First-principles data

At the AM05 level, orthorhombic ordered Na0.25Li0.75Cl (Imm2) shows a hole effective mass m_h* harmonically averaged over directions of 1.228 mₑ.